DFT results

tetragonal Sc₅Ni₂Au in I4/mcm; r2SCAN meta-GGA; Vzz at the Ni nucleus: -4.27 ×10²¹ V/m²; EFG asymmetry parameter η at the Ni site: 0.18; absolute value of the nuclear quadrupole coupling constant of nickel: 16.7 MHz; highest nuclear quadrupole resonance frequency of nickel: 8.41 MHz
tetragonal TiIrPtZn in I4̄m2; r2SCAN meta-GGA; density of states at the Fermi level with spin-orbit coupling: 0.31 per eV per atom; cohesive energy per atom with spin-orbit coupling (SOC): 5.24 eV atom⁻¹
triclinic Sr₄Fe₂WMoO₁₂ in P1̄; r2SCAN+U; average Bader volume of Sr: 15.7 Å³; average Bader volume of Fe: 7.5 Å³; average Bader volume of W: 8.4 Å³; average Bader volume of Mo: 9.8 Å³; average Bader volume of O: 12.7 Å³
monoclinic Zn₃GeF₈ in Cm; r2SCAN meta-GGA (remark: elastically unstable); stiffness coefficient c11: 54.9 GPa; stiffness coefficient c12: 24.3 GPa; stiffness coefficient c13: 16.2 GPa; stiffness coefficient c22: 80.4 GPa; stiffness coefficient c23: 8.1 GPa; stiffness coefficient c33: 31.7 GPa
tetragonal Sc₂TeO₆ in P4₂/mnm; r2SCAN meta-GGA; calculated bandgap: 3.1 eV
orthorhombic Ag₂CuIBr₂ in Cmc2₁; HSE06 hybrid DFT; calculated smallest valence-to-conduction band separation at the same k-point: 2.23 eV; calculated band-gap energy (incl. SOC): 2.10 eV; calculated Eg^dir (with SOC): 2.10 eV
tetragonal Sc₃AgGa₁₂ in P4/mmm; r2SCAN meta-GGA; density of states at the Fermi level: 0.36 per eV per atom
monoclinic RbK₂CuF₆ in P2₁/c; r2SCAN meta-GGA; formation energy per atom: -2.5 eV atom⁻¹
tetragonal Zr₄CoAg in P4/mmm; r2SCAN meta-GGA; average Bader volume of Zr: 19.1 Å³; average Bader volume of Co: 19.7 Å³; average Bader volume of Ag: 24.0 Å³
monoclinic Pd₅Pt₅Cu₂ in C2/m; r2SCAN meta-GGA; dNN(Pd–Pt): 2.69 Å; closest Pt–Pt contact distance: 2.69 Å; dNN(Pd–Cu): 2.70 Å; dNN(Pt–Cu): 2.70 Å
rhombohedral Li₃CaCrN₃ in R3̄; r2SCAN meta-GGA; mean combined spin moment of each Cr atom and the polarization it induces: 1 μ_B
tetragonal Sc₄Pd₃Ag in P4/mmm; r2SCAN meta-GGA; imaginary part of the dielectric constant due to interband transitions at 3 eV: 6.0; imaginary part of the dielectric constant due to interband transitions at 5 eV: 13
Cs3CdCl5 in I4/mcm; HSE06 hybrid DFT; calculated bandgap: 5.0 eV
tetragonal Cs₂NaPuCl₆ in I4/m; r2SCAN+U; on-site magnetic moment m_Pu: 4.70 μ_B
rhombohedral GaSb in R3̄m; r2SCAN+rVV10; density-of-states mass of conduction electrons: 0.39 mₑ; effective density of states in the conduction band at room temperature: 6e+18 per cm³; energy separation to the next conduction band: 0.99 eV; valence-band hole effective mass: 0.21 mₑ; hole DOS effective mass: 1.1 mₑ; hole effective density of states (Nv) at room temperature: 2.7e+19 per cm³ [experimental value: GaSb (sphalerite, F-43m): hole mass = 0.39 m_e]
ScHf in Pmmn; r2SCAN meta-GGA; formation energy per atom: 0.0 eV atom⁻¹
monoclinic Rb₂LaCeTe₄ in P2/m; r2SCAN+rVV10; formation energy per atom: -1.7 eV atom⁻¹
tetragonal Mn₂Co₂NiRhAl₂ in P4̄m2; r2SCAN meta-GGA; average Bader volume of Mn: 10.5 Å³; average Bader volume of Co: 14.5 Å³; average Bader volume of Ni: 15.6 Å³; average Bader volume of Rh: 20.2 Å³; average Bader volume of Al: 5.8 Å³
tetragonal ZnNiMnO₄ in P4₁22; HSE06 hybrid DFT; maximum absolute local magnetic moment on Mn (atomic-sphere integration): 2.64 μ_B; maximum absolute local magnetic moment on Ni (atomic-sphere integration): 1.69 μ_B
orthorhombic Ba₂SrPbS₄ in Imma; r2SCAN+rVV10; Vzz at the Sr nucleus: -1.11 ×10²¹ V/m²; EFG asymmetry parameter η at the Sr site: 0.11; absolute value of the nuclear quadrupole coupling constant of strontium: 8.22 MHz; highest nuclear quadrupole resonance frequency of strontium: 1.37 MHz; Vzz at the Pb nucleus: 0.83 ×10²¹ V/m²; EFG asymmetry parameter η at the Pb site: 0.94
monoclinic Na₂H₄TeO₆ in C2/c; r2SCAN+rVV10; hole mass 3° off [101̄]: 17 mₑ; effective mass of holes in the b direction: 37 mₑ
monoclinic TlCrF₄ in C2/c; r2SCAN+U; density-of-states mass of conduction electrons: 3.3 mₑ; effective density of states in the conduction band at room temperature: 1.5e+20 per cm³; energy distance to the next-lowest conduction band with the same spin orientation: 0.77 eV; valence-band hole effective mass: 4.8 mₑ; hole DOS effective mass: 8.5 mₑ; hole effective density of states (Nv) at room temperature: 6.2e+20 per cm³
trigonal KGaZrBr₆ in P3̄1c; r2SCAN+rVV10; Vzz at the K nucleus: 0.24 ×10²¹ V/m²; EFG asymmetry parameter η at the K site: 0.00; absolute value of the nuclear quadrupole coupling constant of potassium: 0.350 MHz; highest nuclear quadrupole resonance frequency of potassium: 0.175 MHz; Vzz at the Ga nucleus: 0.73 ×10²¹ V/m²; EFG asymmetry parameter η at the Ga site: 0.00
monoclinic NiZr₂S₄ in Cm; r2SCAN meta-GGA; VB1–VB2 splitting: 0.15 eV